Simulation summary

formula, symmetry, functional, result
ordered Hf0.5Ti0.5OsP, P-62m, r2SCAN, net magnetic moment μ 0.00 μB per atom
Lu3Zn2P3O2, P3m1, r2SCAN, strain ε of the best symmetry-retaining coincidence lattice with Si(111) 0.1 %; minimum coincidence cell area A_min on Si(111) (misfit ≤ 2%) 13 Å²; lattice mismatch strain with Si(111) for the best simple match that retains symmetry 0.1 %; ε_misfit on Si(111) (best simple lattice match) 0.1 %
MnCl, I4/mmm, r2SCAN+U+rVV10, largest atomic magnetic moment 4.57 μ_B; magnetisation μ_0M 0.00 T; energy change from FM to the most stable non-FM ordering -151 meV per magnetic atom
Nd2Cr9O10, P-42m, r2SCAN, volumetric mass density 5.76 g/cm^3; decomposition energy (negative if stable) 235 meV atom⁻¹